Au$_{8}$Ag [I4/mmm, tetragonal], +0.5% axial strain in the [110] direction
functional: HSE06
remark: doubtful
DOS within ~0.2 eV of E$_{F}$: 0.238 states/eV per atom

Fe$_{2}$InSi [P4/mmm, tetragonal], FM
functional: r2SCAN
remark: doubtful: it relaxed to a cell whose proportions differ from the given one's by over 8%
magnetic moment per atom: 0.94 Bohr magnetons per atom